Calculated properties

## orthorhombic HfIrSi (space group Pnma)
PET-OMAD-S (machine-learned potential) results
volume per atom: 16 Å3/atom

## orthorhombic MgLaNdCoCd (space group Pmmm), 1:1 superlattice
DFT (PBEsol) results
formation energy per atom: -0.1 eV/atom

## HfCuGa (space group P63/mmc)
DFT-LDA results
volume per atom: 15 Å3/atom

## BaCaZn2Bi2H2 (space group Pm), 1 + 1 superlattice
DFT (PBEsol) results
hole effective mass (harmonic mean over directions): 0.078 mₑ

## monoclinic Ba2SrMgSe2S2 (space group Pm), 3:3 superlattice
BEEF-vdW results
remark: doubtful: it includes the strain energy of another functional's geometry
formation energy per atom: -1.9 eV/atom

## SrH2S2, sheet, two layers, turned 180°, H over S
rVV10 results
electron affinity: 1.8 eV

## tetragonal Ti4ZnRh (space group P4/mmm), 1:1 superlattice
DFT (PBEsol) results
density of states within about 0.4 eV of the Fermi energy: 0.728 states/eV per atom

## YCoFeGe2 (space group I-4m2)
WC results
remark: doubtful: it includes the strain energy of another functional's geometry
formation energy per atom: -0.6 eV/atom

## Sr3Ca3Zn2 (space group Pmmm), 1 + 1 superlattice
DFT (r2SCAN) results
calculated energy band gap: 0.0 eV

## trigonal Sc3Bi2Te (space group P-3m1)
vdW-DF3-opt1 results
remark: doubtful: it includes the strain energy of another functional's geometry
formation energy per atom: -0.9 eV/atom

## orthorhombic Ta3FeNi (space group Cmme), 2:2 superlattice
EAM (force field) results
volume per atom: 15 Å3/atom

## TaNbS4 (space group R3m), 1 + 1 superlattice
SG4 results
density of states within about 0.4 eV of the Fermi energy: 0.549 states/eV per atom

## Si (space group P43212)
DFT (r2SCAN) results
E_onset (α = 10 μm⁻¹): 2.023 eV
optical reflectivity at a wavelength of 589 nm: 54.38 %
RI at 589 nm: 6.542
optical extinction coefficient at a wavelength of 589 nm: 0.691
RI at 193 nm: 0.970
optical extinction coefficient at a wavelength of 193 nm: 2.827
experiment: Si (Fd-3m): refractive index = 3.42 (mid-infrared)

## NbPt3 (space group I4/mmm)
PET-MAD-S 1.6 (machine-learned potential) results
formation energy per atom: -0.7 eV/atom

## trigonal HfSnTe4 (space group P3m1), 1:1 superlattice
SOGGA results
volume per atom: 30 Å3/atom

## orthorhombic AlGa (space group Amm2), 1:1 superlattice
SOGGA results
volume per atom: 17 Å3/atom